{"compound": "zinc-blende BP", "space_group": "F-43m", "system": "interstitial H, charge +1", "method": "r²SCAN", "remark": "rough, as an atom is too loosely held to be harmonic; its structure depends on the supercell's size", "radial force constant of the shortest H–B pair [eV/Å²]": 7.5, "radial force constant of the shortest H–P pair [eV/Å²]": 10.3, "H–P stretching force constant for the 2nd nearest P atom [eV/Å²]": 2.1, "H–B stretching force constant for the 2nd nearest B atom [eV/Å²]": 1.6, "H–B stretching force constant for the 3rd nearest B atom [eV/Å²]": 1.6}